First-principles data

The band of the symmetric Hf-O stretch of O bonded to two Hf and Mo (mixed with the antisymmetric Mo-F stretch of F bonded to Hf and Mo; Hf-O stretch of OH bonded to two Hf; one mode per cell) at the reacting site before the step O-MoF5* + H2O → O-MoF4(OH)* + HF (earlier: MoF6 binds at O-H and loses F as HF) on hydroxylated monoclinic HfO2(-111), with 2.3 terminal OH and 2.3 bridging OH per nm² (1.3 nm² cell) was studied in r²SCAN+rVV10 (remark: such values missed their lab check in r2SCAN+rVV10; other bonds also changed, which the equation doesn't show; less sure, as it couples to atoms that were held), where its harmonic wavenumber equals 433 cm-1 and its harmonic wavenumber with D in place of H equals 431 cm-1.

Within HSE06 on r²SCAN geometries, C-substituted BAs (F-43m, 1.56% C occupancy on the B site, 5.7×10²⁰ cm⁻³) (periodic array of neutral dopants, at the undoped r2SCAN lattice, no spin-orbit coupling) (remark: this method missed its lab check) is found to have a theoretical change in the band gap (undoped host with as many electrons in jellium) of -0.019 eV, an optical effective mass (undoped host with as many electrons in jellium) of 0.323 m_e and a unscreened plasma energy (undoped host with as many electrons in jellium) of 1.56 eV.